crystal; space group; system; theory; result
SnZnSeTe; Pm, No. 6; -; GGA-PBEsol; frequency of the lowest Γ-point optical mode (negative values denote imaginary frequencies) 39.15 1/cm
aluminium antimonide (AlSb); P42/mnm, No. 136; lattice parameters set to GaSb values; HSE06; frequency of the lowest Γ-point optical mode (negative values denote imaginary frequencies) 18.23 1/cm
SnZr3CGe3; P3m1; -; r²SCAN; frequency of the lowest Γ-point optical mode (negative values denote imaginary frequencies) -76.81 1/cm
ZnSnBi2; I-42d, No. 122; under uniaxial strain of +1.5% in the [001] direction, other dimensions fixed; PET-OMat-S (machine-learned potential); frequency of the lowest Γ-point optical mode (negative values denote imaginary frequencies) 32.92 1/cm
Pt5ZnSe; P4/mmm; -; SevenNet-l3i5 (machine-learned potential); frequency of the lowest Γ-point optical mode (negative values denote imaginary frequencies) 65.04 1/cm
rocksalt sodium bromide; Fm-3m, No. 225; [110]–[001] shear strain: +1.12%; GGA-PBEsol; frequency of the lowest Γ-point optical mode (negative values denote imaginary frequencies) 137.3 1/cm
BiSeO; I4/mmm, No. 139; 4 GPa; r²SCAN; frequency of the lowest Γ-point optical mode (negative values denote imaginary frequencies) 53.21 1/cm
dilithium peroxide (LiO); P42/mnm, No. 136; [100] axis strained uniaxially by -1.6%; PET-OMat-S (machine-learned potential); frequency of the lowest Γ-point optical mode (negative values denote imaginary frequencies) 160.1 1/cm
GeSi5; Imm2; -1.5% uniaxial strain along [010]; r²SCAN; "frequency of the lowest Γ-point optical mode (negative values denote imaginary frequencies) 123.4 1/cm; orientation-averaged phonon thermal conductivity at 300 K 65.22 W/(m K); lattice thermal conductivity (κ_xx + κ_yy + κ_zz)/3 at 300 K with one isotope per element 72.26 W/(m K)"
1T-HfSe2; P-3m1; -2.4% uniaxial strain along [11-20]; r²SCAN+D3(BJ); frequency of the lowest Γ-point optical mode (negative values denote imaginary frequencies) 104.8 1/cm
Cd3Ga3Bi3SeS2; Cm, No. 8; -; r²SCAN; frequency of the lowest Γ-point optical mode (negative values denote imaginary frequencies) 36.70 1/cm
W2MnRu; Fm-3m, No. 225; -; PET-OMat-S (machine-learned potential); frequency of the lowest Γ-point optical mode (negative values denote imaginary frequencies) 64.72 1/cm
Na4H4TeSSe2; Cm, No. 8; -; HSE12s; frequency of the lowest Γ-point optical mode (negative values denote imaginary frequencies) 39.99 1/cm
RbCN; Pmmn, No. 59; lattice parameters set to KCN values; GGA-PBEsol; "frequency of the lowest Γ-point optical mode (negative values denote imaginary frequencies) 19.65 1/cm; average ε_∞ 2.282; mean long-wavelength refractive index 1.511"
actinium(III) oxide (Ac2O3); P-3m1, No. 164; 4 GPa; r²SCAN; frequency of the lowest Γ-point optical mode (negative values denote imaginary frequencies) 84.13 1/cm
InAl2NAs2; Imm2, No. 44; -; PET-OMat-S (machine-learned potential); frequency of the lowest Γ-point optical mode (negative values denote imaginary frequencies) 96.03 1/cm
HfZrTa2Ge2; I4mm, No. 107; under uniaxial strain of +1% in the [110] direction, other dimensions fixed; GGA-PBEsol; frequency of the lowest Γ-point optical mode (negative values denote imaginary frequencies) 96.98 1/cm
Ti4C5; I4/m, No. 87; lattice parameters set to Ti4O5 values; GFN1-xTB (tight binding); frequency of the lowest Γ-point optical mode (negative values denote imaginary frequencies) 242.9 1/cm
Ga2Sc3N5; R3m, No. 160; lattice parameters set to Ga2Al3N5 values; GGA-PBEsol; "frequency of the lowest Γ-point optical mode (negative values denote imaginary frequencies) -52.40 1/cm; average ε_∞ 6.745; mean long-wavelength refractive index 2.597; refractive index difference n_e − n_o -0.040"
Ti6Si2As; P-62m, No. 189; -; PET-OMAD-S (machine-learned potential); frequency of the lowest Γ-point optical mode (negative values denote imaginary frequencies) 126.6 1/cm
BaCaMg2In2; P-3m1, No. 164; -; PET-OMat-S (machine-learned potential); frequency of the lowest Γ-point optical mode (negative values denote imaginary frequencies) 57.50 1/cm
CdZnTe2; R3m, No. 160; [1-100]–[0001] shear strain: +2.25%; GGA-PBEsol; frequency of the lowest Γ-point optical mode (negative values denote imaginary frequencies) 32.55 1/cm
LaMgNi2Ga2; P-3m1, No. 164; 9 GPa; r²SCAN; frequency of the lowest Γ-point optical mode (negative values denote imaginary frequencies) 105.4 1/cm
TiS; P-6m2; +0.75% shear strain between [1-100] and [0001]; r²SCAN; frequency of the lowest Γ-point optical mode (negative values denote imaginary frequencies) 321.9 1/cm